| compound | symmetry | system | method | remark | result |
|---|---|---|---|---|---|
| Au3Ag4Sn2 | C2/m | neutral Au vacancy (next to 6 Ag, 3 Au and 3 Sn), 36-atom cell | r2SCAN+rVV10 | - | density of states within about 0.4 eV of the Fermi level 0.302 states/eV per atom |
| sodium barium niobium oxide (NaBaNb2O6) | P4/mmm, #123 | - | PBEsol | - | density of states within about 0.4 eV of the Fermi level 0.172 states/eV per atom |
| Y5Cu4Al intermetallic | P4/mmm, #123 | - | LDA | - | density of states within about 0.2 eV of the Fermi level 0.626 states/eV per atom |
| Cd4ZnSe2Te3 | R3m, #160 | (11-20) surface plane, 8.8 Å film | AM05 | doubtful: it includes the strain energy of another functional's geometry | surface energy 0.2 J/m2 |
| Rb2PoCl6 | I4/m, #87 | (101) surface plane, 6.0 Å film | HSE06 | - | mean distance to the nearest neighbour 2.773 Å; distance between the film's outermost nuclei 2.982 Å; shortest distance between two atoms 2.600 Å |
| Ca4Mg | I4/m | neutral Mg-on-Ca antisite, 25-atom cell | PBEsol | - | density of states within about 0.4 eV of the Fermi level 1.128 states/eV per atom |
| Sr4MgIn3 intermetallic | R-3m, #166 | - | LDA | - | density of states within about 0.4 eV of the Fermi level 0.630 states/eV per atom |
| Na2TeF6 | P312 | - | LDA | - | mean electron effective mass 1.57 m_e |
| Ca2LaRuO6 | Pc | Na substituting for Ca (6-fold site), 1 in 8 | r2SCAN+D3(BJ) | not the ground state | net spin moment of the cell 11 μB; largest spin moment on one atom 1.690 μB |
| yttrium scandium indium nitride (YScInN3) | P4/nmm, #129 | (001) surface plane, 13.9 Å film | HISS | - | computed smallest direct gap 2.192 eV |
| Hg5ZnSeTe5 | P1, #1 | neutral zinc interstitial, 36-atom cell, from the pure elements | r2SCAN+rVV10 | doubtful | formation energy 1.3 eV |
| Ni2CuAl3 intermetallic | P4/mmm, #123 | (110) surface plane, 8.2 Å film | HSE03 | doubtful: it includes the strain energy of another functional's geometry | surface energy 1.5 J/m2 |
| GeSi7 | P1 | Sb substituting for Si (site 6 of 14), 1 in 28 | HSE06 | - | computed widest gap near the Fermi level 0.985 eV; computed gap between filled and empty levels 0.000 eV |
| potassium manganese rhenium fluoride (K2MnReF12) | R-3m, #166 | - | r²SCAN | - | formation energy -2.6 eV/atom |
| YRu4Sn6 intermetallic | I-42m, #121 | (001) surface plane, 14.7 Å film | r2SCAN+SOC | doubtful: it includes the strain energy of another functional's geometry | surface energy 1.5 J/m2 |
| Sc4SeS3 | Pm-3m, #221 | - | AM05 | - | density of states within about 0.4 eV of the Fermi level 0.580 states/eV per atom |
| Ba3SrNb2O9 | P-3m1 | Re substituting for Nb, 25% Re | HSE06 | - | computed widest gap near the Fermi level 1.880 eV; computed gap between filled and empty levels 0.645 eV; net spin moment of the cell 1.998 μB; largest spin moment on one atom 1.563 μB |
| Ti2GeN | P63/mmc | - | PET-MAD-S 1.6 (machine-learned potential) | - | shear modulus (Hill average) 94.43 GPa; Young's modulus (Hill average) 237.6 GPa; elastic constant C11 257.7 GPa; elastic constant C12 100.8 GPa; elastic constant C13 119.2 GPa; elastic constant C33 281.7 GPa |
| NbMoAl6 intermetallic | C2/m, #12 | - | PBEsol | - | density of states within about 0.2 eV of the Fermi level 0.299 states/eV per atom; spin polarisation near the Fermi level 18.77 %; largest spin moment on one atom 0.359 μB |
| InGa5AsSb5 | P3m1, #156 | neutral antimony-on-gallium antisite defect (site 5 of 5), 36-atom cell | r²SCAN | - | mean outward shift of the defect site's first shell of neighbours 0.272 Å; largest shift of a host atom 0.281 Å |
| YPdAl5 intermetallic | P4/mmm, #123 | neutral palladium-on-aluminum antisite defect (12-fold site), 28-atom cell | r²SCAN | - | mean outward shift of the defect site's first shell of neighbours -0.049 Å; largest shift of a host atom 0.113 Å |
| Co5Ir7 | Cmmm | - | PBEsol | - | Poisson's ratio (Hill average) 0.249; longitudinal speed of sound in a polycrystal 5.537 km/s; transverse speed of sound in a polycrystal 3.201 km/s; elastic Debye temperature 455.1 K |
| monoclinic Y2O3 | C2/m | Ge substituting for O (site 3 of 5), 1 in 27 | MS0 | - | net spin moment of the cell 2 μB; largest spin moment on one atom 0.673 μB |
| LaThPt4Si4 | Cmmm | - | HSE06 | - | density of states within about 0.4 eV of the Fermi level 0.412 states/eV per atom |